Zr2VTe6, neutral Te vacancy (next to 1 V and 2 Zr) in a sheet, 27-atom cell | TM | N(E) within ~0.4 eV of E_F: 0.518 states/eV per atom | spin polarization near E_F: 36.64 % | largest on-site spin moment: 1.566 μ_B
TlCdInBr6, slab cut parallel to the (11-20) plane, ~10 Å thick, outermost Br replaced by I | HISS+SOC | theoretical E_gap: 3.57 eV
cubic perovskite KTaO3, rhodium at the tantalum position, substitution level 1/8 | vdW-DF-cx | net spin magnetization integrated over the cell: 2 μ_B | largest on-site spin moment: 0.861 μ_B
Ir3Se2Te4 in C2/m, (110) surface, 3.9 Å film | N12 (remark: doubtful: it includes the strain energy of another functional's geometry) | surface energy γ: 0.73 J m-2
elpasolite Cs2NaInBr6, neutral cesium self-interstitial, 30-site supercell | HSE06 | theoretical widest gap in the density of states around E_F: 2.578 eV | theoretical gap between the highest occupied and lowest unoccupied levels: 0.000 eV
Pd2Ge in P31m, Pb substituting for Ge (site 1 of 2), 1 in 9 | GGA-PBEsol | N(E) within ~0.4 eV of E_F: 0.251 states/eV per atom
AgBO2(001) slab in C2/c, no. 15, slab thickness = 5.7 Å | HSE06 | E_vac − E_CBM: 3.44 eV
Sc4TiO4Se4(110) slab in C2/m, no. 12, slab thickness = 10.1 Å | BEEF-vdW (remark: doubtful: it includes the strain energy of another functional's geometry) | surface energy γ: 0.59 J m-2